HSE predicts that α-GaGeTe has a band gap by HSE06 of 0.54 eV.

HSE gives LuYC2Br2 (space group Cm) a band gap by HSE06 of 0.00 eV.

HSE gives tetragonal Cu2BeGeS4 (space group I-42m) a band gap by HSE06 of 1.53 eV.

HSE gives rhombohedral IrTe6I3 (space group R-3c) a band gap by HSE06 of 1.34 eV.

HSE predicts that OsO2Cl (space group P4/mmm) has a band gap by HSE06 of 0.00 eV.

HSE gives rhombohedral SrPb2As2 (space group R-3m) a band gap by HSE06 of 0.07 eV.

HSE gives orthorhombic KAuPo (space group Pmma) a band gap by HSE06 of 1.08 eV.

HSE predicts that tetragonal RaAgTeF (space group P4/nmm) has a band gap by HSE06 of 2.21 eV.

HSE gives tetragonal AgHg2SbI2 (space group I-42d) a band gap by HSE06 of 1.19 eV.

HSE gives rhombohedral CaSnSe2 (space group R-3m) a band gap by HSE06 of 1.44 eV.

HSE gives monoclinic TlSnIF2 (space group Cm) a band gap by HSE06 of 3.15 eV.